Calculated properties

r2SCAN meta-GGA predicts that BaCa₈As₅P in P1 has a formation energy per atom of -1.36 eV per atom.
SevenNet-0 (machine-learned potential) predicts that hexagonal ZrO in P6̄2m has a formation energy per atom of -2.50 eV per atom.
r2SCAN meta-GGA predicts that MnFeB₂ in Amm2 has a formation energy per atom of -0.39 eV per atom.
DFT-LDA gives Sr₂PbSnO in P4/mmm a formation energy per atom of -1.35 eV per atom.
DFT (PBEsol) predicts that LaNbO₄ in F4̄3m has a formation energy per atom of -2.93 eV per atom.
HSE06 hybrid DFT predicts that TaMn₃S₈ in R3̄m (remark: doubtful: it includes the strain energy of another functional's geometry) has a formation energy per atom of -0.70 eV per atom.
HSE06 hybrid DFT gives BaYSb in P4/nmm (remark: doubtful: it includes the strain energy of another functional's geometry) a formation energy per atom of -0.94 eV per atom.
PET-OMAD-S (machine-learned potential) predicts that Cs₂AgRhH₆ in P3̄m1 has a formation energy per atom of -0.28 eV per atom.
DFT (PBEsol) predicts that Ti₆Si₂P in P6̄2m has a formation energy per atom of -0.92 eV per atom.
r2SCAN meta-GGA predicts that Mg₄Al in Immm has a formation energy per atom of 0.03 eV per atom.
r²SCAN+SOC predicts that V₆Mo₃ZnW₂ in Immm has a formation energy per atom of -0.07 eV per atom.
PET-OMat-S (machine-learned potential) predicts that WNi₄ in R3̄m has a formation energy per atom of 0.16 eV per atom.
MACE-MPA-0 (machine-learned potential) predicts that SrPbHf₂S₆ in Imm2 has a formation energy per atom of -1.42 eV per atom.
optB88-vdW predicts that GaH₃ in Immm has a formation energy per atom of 0.27 eV per atom.
rVV10 predicts that In₃Ga₃Se₂STe₃ in P1 has a formation energy per atom of -0.38 eV per atom.
DFT (PBEsol) gives MgCd₃Te₄ in P3m1 a formation energy per atom of -0.49 eV per atom.